DFT results

Formula, Space group, Method, G [GPa], Modulus of elasticity [GPa], experiment
Hf4N5, I4/m, r2SCAN+rVV10, 154, 379, -
stannite-type Cu2CdSiTe4, -, r2SCAN, 24, 62, -
γ1-Cu9Al4, -, r2SCAN, 79, 201, "Young's modulus = 186.8 GPa (γ, nanoindentation)"
KSr2Si3O8(OH), P-1, r2SCAN, 39, 102, -
Np2Ni3P4, P-4m2, r2SCAN, 81, 202, -
PbGa8Si7O28, P1, r2SCAN, 55, 144, -
CoAuTe4, P2/m, r2SCAN, 28, 66, -
In4Sb2Se9, P2_1/m, r2SCAN+rVV10, 15, 39, -
MgNbN2, P6_3/mmc, r2SCAN, 152, 374, -
CaAg4Al, Cmmm, r2SCAN, 30, 80, -
LiBiS2, I4_1/amd, r2SCAN+rVV10, 37, 91, -
beta-Nb2C, P-31m, PBEsol, 130, 334, -
Zr2Cd, I4/mmm, r2SCAN, 33, 88, -
Cu2GaAlSe4, I-4, r2SCAN, 32, 83, -
Mo3Zn3N, Fd-3m, PBEsol, 119, 306, -
Rb3TaO4, Pnma, r2SCAN, 7, 21, -